Computed values

Sc₂Co₂Al (space group Immm) by HSE06 hybrid DFT -> lowest optical phonon at the zone centre (negative if imaginary) 81.98 cm⁻¹
Sn₂GeSi₅ (space group P-42m), +4.5% uniaxial strain parallel to [110] by DFT (PBEsol) -> energy relative to the unstrained cell 14.94 meV/atom, uniaxial stress, positive in tension 4.389 GPa